Calculated properties

Crystal; Space group; Case; Functional; Remark; Result
amorphous In-Zn-O with In:Zn = 1:2; -; "Zn atom (bonded to 4 O; to 5 O without the defect; 2.35 Å from the defect) at an O vacancy holding two H (charge +2; as one H on metal and a hydroxyl; the missing O was bonded to 2 In and 2 Zn; nearest metals Zn at 1.9 Å, In at 2.4 Å, Zn at 2.7 Å, In at 2.7 Å and Zn at 3.1 Å)"; DFT (r2SCAN); "not checked against measurements; a learned potential made the glass; without the cell's charged background, about 0.2 eV higher per unit of positive charge; with the core hole its sign may differ"; "initial-state Zn 1s core-level binding energy shift relative to the Zn average in the defect-free film 0.28 eV; Zn 1s binding energy shift without final-state effects, relative to the same atom in the absence of the defect 0.53 eV"
tetragonal HfSiO₄ (hafnium(IV) silicate); I4₁/amd; Co substitutional on Hf, charge -1, spin 2, about C2v symmetry, nucleus: O with 1 Si at 1.63 Å, 1 Co at 2.07 Å and 1 Hf at 2.23 Å, 2.07 Å from the atom with the most spin, mean of 2 alike; hybrid DFT (HSE06); -; p-orbital spin population in the atom's PAW sphere 0.082 electrons
clean (010) face of orthorhombic NiSi (Pnma, shortest axis b); -; "O atom (bonded to C; O-C 1.14 Å; one of 3 alike) of intact adsorbed dicobalt hexacarbonyl tert-butylacetylene, adsorbed at a surface density of 0.44 × 10¹⁴ per cm²"; r²SCAN ΔSCF on r²SCAN+rVV10 geometries; "not checked against measurements; the thin slab distorts; the surface is metastable, as it has a lower form; partly dissociated, with a bond stretched by over 18%; a bond of the surface opens"; initial-state part of the O 1s shift (relative to O bonded to C in gaseous CCTBA, after adding the adsorbate-free surface's work function) -0.18 eV
three-layer MoSe₂/WSe₂/MoSe₂ van der Waals heterostructure with the bottom-to-top stacking sequence AbA CaC AbA; -; anion positions in capital letters, lowest plane first, strained to remove the lattice mismatch; rev-vdW-DF2; "not checked against measurements; sensitive to the choice of valence shells"; interlayer binding energy per interface 22.48 meV/Å^2
monoclinic hafnium(IV) oxide; -; complex formed by a Sc substitutional on Hf and an Y substitutional on Hf, charge -1, spin 1/2, about C1 symmetry, nucleus: Hf with 7 O at 2.02 to 2.21 Å, 2.17 Å from the atom with the most spin; DD-PBE0 on HSE06 geometries; "this charge is never the stable one; the isotropic part lacks core polarization"; "isotropic component of the ¹⁷⁷Hf hyperfine tensor -17.2 MHz; ¹⁷⁷Hf anisotropic hyperfine parameter b (A∥ = a + 2b) -0.71 MHz"
pre-reaction complex of the gas-phase ligand exchange RuHCl(CO)₃ + AlH₃ → RuH₂(CO)₃ + AlH₂Cl; -; multiplicity: singlet; ωB97M-V//ωB97X-D3(BJ); not checked against measurements; relative enthalpy at 298 K (vs. separated reactants) -156.3 kJ/mol
amorphous In-Zn-O with In:Zn = 5:1; -; "In atom (bonded to 5 O; 3.98 Å from the defect) at an O vacancy holding one H (charge +1; as H on metal; the missing O was bonded to 3 In; nearest metals In at 1.9 Å, In at 2.0 Å, In at 2.1 Å, In at 3.6 Å and In at 3.7 Å)"; LAK on r²SCAN geometries; "such values missed their lab check, which had only other elements; a learned potential made the glass"; QCC C_Q for In-115 260 MHz
orthorhombic MoN (molybdenum mononitride); Pnma; interstitial Li (Liᵢ) diffusion, lattice constants b < c < a; optB86b-vdW on r²SCAN geometries; "not checked against measurements; the perfect host can distort, which makes this less sure"; "Em along [010] 2.84 eV; upper bound on the barrier to 3D long-range migration, Em 3.44 eV; transition-state solution energy of Li, highest saddle, vs. elemental bulk Li 5.39 eV"
bare GaN(10-10); -; "band of the antisymmetric Ga-N stretch of N bonded to three Ga and Hf (mixed with the motion of the slab's own bonds; Ga-N stretch of N bonded to three Ga and Hf; the 2nd highest in wavenumber of 3 such; 2 modes per cell) at the reacting site after the step HfCl4 → HfCl3* + Cl*, 1.0 nm² cell"; DFT (PBEsol); "not checked against measurements; the product may have lower forms"; infrared intensity per cell for polarization perpendicular to the surface 4.8 km/mol
O adsorbed at 0.8 per nm² on Ge(100)-(2×1) with one H terminating each dimer atom; -; removal of one surface atom as GeO(g), 1.28 nm² surface cell; HSE06//r²SCAN+rVV10; "not checked against measurements; an upper bound"; energy of removal at the most favourable site found, using surface ligands where any are needed 3.70 eV
amorphous Ga-Zn-O with Ga:Zn = 1:5; -; "Zn atom (bonded to 4 O; 3.31 Å from the defect) at an O vacancy with one H 2.1 Å away (charge -1; as H on metal; the missing O was bonded to 1 Ga and 2 Zn; the metals nearest to the vacant site are Ga at 1.4 Å, Zn at 1.7 Å, Zn at 1.7 Å, Zn at 2.9 Å and Ga at 3.2 Å)"; LAK on r²SCAN geometries; "such values missed their lab check; a learned potential made the glass; metals trap two of the electrons, and in HSE06 such forms are almost never as stable as charge +1"; nuclear quadrupole coupling constant C_Q of ⁶⁷Zn 8.8 MHz
γ-InSe (R3m) with 2 % of the In atoms substituted by Sn, i.e. 3.4×10²⁰ Sn per cm³; -; bulk layered crystal, periodic array of neutral dopants, site beside 3 Se and 1 In (in its layer's upper half, along z), at the undoped r2SCAN+rVV10 lattice, site symmetry m, no spin-orbit coupling; TASK on r²SCAN+rVV10 geometries; "not checked against measurements; another form is close in energy, and other methods may prefer it"; "doping-induced shift ΔE of the lowest sublevel of the split CB edge for minority-spin electrons -0.140 eV; spectral weight of the lowest level of the split conduction band edge (minority spin) 68 %; ΔE_CBM (doped − undoped, 2nd-lowest sublevel, minority spin) 0.214 eV; host CBM character of the second-lowest CBM-derived minority-spin level 30 %"
diamond cubic elemental silicon; Fd-3m; complex formed by a substitutional Bi impurity and a single vacancy, ground-state configuration in each charge state; DFT (r2SCAN); the spin is unsure; "ε(+1/0) − Ev 0.02 eV; pressure dependence of the (+1/0) level above EV, d(ET − EV)/dP 0 meV/GPa; linear pressure coefficient of E_CBM − ε(+1/0) -18 meV/GPa"
Zr; P63/mmc; interstitial C, most stable site, C next to 6 Zr, C taken from diamond; RPBE on rescaled r²SCAN geometries; the same calculation in r2SCAN missed its lab check on heats of solution; heat of solution without zero-point correction -1.77 eV
amorphous Ga-Zn-O with Ga:Zn = 2:1; -; "O atom (neighbours Ga at 1.92 Å (which has 5 O), Ga at 1.94 Å (3 O), Zn at 2.02 Å (4 O), Zn at 2.05 Å (4 O); 2.94 Å from the defect) at an O vacancy holding one H (charge +1; as H on metal; the missing O was bonded to 2 Ga and 2 Zn; nearest metals Ga at 2.2 Å, Zn at 2.4 Å, Ga at 2.4 Å, Zn at 2.6 Å and Ga at 3.5 Å)"; LAK on r²SCAN geometries; "such values missed their lab check; a learned potential made the glass"; "oxygen-17 quadrupolar coupling C_Q -2.80 MHz; η (EFG) 0.40"
W occupying Si sites at the (113) twin plane in C54 TiSi₂; -; 1.4 solute atoms per square nanometre, a-axis shortest, c-axis longest; PBEsol + Landauer transport; "the same calculation in r2SCAN missed its lab check on pure metals' clean boundaries; may not be converged"; "segregation-induced change in GB specific resistance 0.050 fΩ m²; AR 1.71 fΩ m²; mean electron reflectance 50.6 %; Landauer–Büttiker conductance per unit area 0.2965 ×10¹⁵ S/m²"
dimerized Si₀.₅Ge₀.₅(100) with OH at the Si end and H at the Ge end of each dimer, on alternating sides of the row; -; etch step (*Ge)2(*GeH)Si(OH) + HBr(g) → (*Ge)2SiBr(OH) + *GeH2 (HBr breaking the Si-Ge dimer bond), Si center, neighbors before reaction O (1.66 Å), Ge (2.39 Å), Ge (2.39 Å) and Ge (2.46 Å), scission of the 2.46 Å bond, 1.22 nm² cell; r²SCAN+rVV10; one random arrangement of the alloy; "vibrational zero-point correction to ΔE_ads of the unreacted molecule 0.06 eV; ΔZPE of reaction, from isolated reactants to product 0.07 eV"
CH3CH2I adsorbed on Rh(111) precovered with 5.0 I per nm²; -; 1.01 nm² cell; r²SCAN+rVV10//rev-vdW-DF2; "the same calculation in rev-vdW-DF2 missed its lab check on clean surfaces; the slab's lower magnetic state isn't used"; "Ead (negative = bound) -0.73 eV; change in adsorbate binding energy from the clean surface (positive = weakened, negative = strengthened) 0.84 eV"
cubic Y2O3; Ia-3; N on O's site next to Si on Y's site, charge +2, on the Y site with 6 O at 2.25 to 2.33 Å; DFT (r2SCAN); -; "O Bader charge (one atom, 2.0 Å from the defect center) -1.02 e; O Bader charge (one atom, 2.4 Å from the defect center) -1.59 e; O Bader charge (one atom, 2.6 Å from the defect center) -1.58 e; O Bader charge (one atom, 2.7 Å from the defect center) -1.59 e; Y Bader charge (one atom, 2.8 Å from the defect center) 2.17 e; O Bader charge (one atom, 2.9 Å from the defect center) -1.42 e"
O interstitial near the amorphous Al₂O₃/amorphous InGaZnO₄ interface; -; position 6.0 Å into a-InGaZnO₄ from interface 2, 2 O nearest neighbours at charge +2, 1 Ga + 3 In + 1 Zn nearest neighbours at charge -2; TASK; "one site in one model; one charge is only metastable; the glass itself may hold the carrier; includes a wider rearrangement of the stack; not converged with the cell's size; the same calculation in HSE06 missed its lab check"; (+2/+1) charge transition level above the VBM of amorphous InGaZnO₄ -0.10 eV
homogeneous gas reaction in which Rh(CH₂CHCH₂)(CO)₂ oxidatively adds CH₃OH to afford RhH(CH₂CHCH₂)(CH₃O)(CO)₂; -; -; PBE0-D3(BJ)//ωB97X-D3(BJ); the same calculation in ωB97M-V missed its lab check on activation energies; enthalpy of activation at 298 K (singlet pathway, from separated reactants) 165.8 kJ/mol
solid Zn(C8H14NO)2 (C8H14NO has SMILES CCCN=C(C)C=C(C)[O-]); -; molecular solid, SG C2, 2 f.u./primitive cell; rev-vdW-DF2; "this method missed its lab check on differences between like compounds; this functional's sublimation energies depend on the pseudopotentials"; enthalpy of sublimation at 298 K 141.2 kJ/mol
amorphous InGaZnO_x (In/Ga/Zn molar ratio 2/1/2); -; "O atom (bonded to 3 In and 1 Zn; 2.78 Å from the defect) at an O vacancy with one H 2.2 Å away (charge -1; as H on metal; the missing O was bonded to 3 In and 1 Ga; the metals nearest to the vacant site are Ga at 1.6 Å, In at 2.2 Å, In at 2.5 Å, In at 2.5 Å and Ga at 3.4 Å)"; LAK on r²SCAN geometries; "such values missed their lab check; a learned potential made the glass; it may ionize in a larger cell; metals trap two of the electrons, and in HSE06 such forms are almost never as stable as charge +1"; oxygen-17 quadrupolar coupling C_Q -1.95 MHz
cation-codoped polar orthorhombic ZrO₂ containing Zn (6.25% of cation sites) and Mo (6.25% of cation sites); -; fully relaxed, one Zr₂₈Zn₂Mo₂O₆₄ SQS, uniform switching through the tetragonal P4_2/nmc structure; r²SCAN+rVV10; "this method missed its lab check; probably an upper bound; the tetragonal structure is distorted; real films switch at far lower fields"; "Ec,int from the path's maximum slope, forward direction 6.1 MV/cm; intrinsic coercive field from max. dE/dP along the path, backward switching 5.6 MV/cm"